First-principles data

Formula & Space group & Functional & Result \\
\hline
Zr2NiS4 & Cm & HSE06 & average distance between Zr and its 7 nearest neighbours 2.620 Å \\
HfZrNiS$_{4}$ & Cm & HSE06 & average distance between Zr and its 7 nearest neighbours 2.624 Å; average distance between Hf and its 7 nearest neighbours 2.602 Å \\
ordered Hf$_{0.75}$Zr$_{0.25}$O$_{2}$ & P1 & r2SCAN & average distance between Zr and its 7 nearest neighbours 2.165 Å \\
ordered Hf$_{0.25}$Zr$_{0.75}$O$_{2}$ & P1 & r2SCAN & average distance between Zr and its 7 nearest neighbours 2.161 Å \\